First-principles data

| crystal | space group | method | remark | mixing energy relative to KSrI<sub>3</sub> and KBaI<sub>3</sub> in the Cmcm structure [meV atom⁻¹] |
|---|---|---|---|---|
| K2BaSrI6 | C2/m | hybrid DFT (HSE06) | doubtful: it includes the strain energy of another functional's geometry | 0.236 |